Simulation summary

According to EAM (force field), Fe3CoPtNi (space group P4mm) (remark: doubtful: it relaxed to a cell whose proportions differ from the given one's by over 8%) has an elastic stiffness c44 of 120.6 GPa.

At the PBEsol level, zinc-blende aluminum arsenide (space group F-43m) (-4.5% biaxial strain in the (001) plane, other dimensions held) shows a strain energy of 52.03 meV atom⁻¹ and an average of the two in-plane principal stresses (tension taken as positive) of -8.854 GPa.

According to PET-OMat-S (machine-learned potential), monoclinic Ti3HfC4 (space group C2/m) (remark: without LO-TO splitting) has a highest-frequency Γ mode without LO–TO splitting of 701 cm^-1.

At the LDA level, orthorhombic Cr2Ca2O5 (space group Pbam) (remark: not the ground state; doubtful: it includes the strain energy of another functional's geometry) shows a formation enthalpy of -2.80 eV/atom.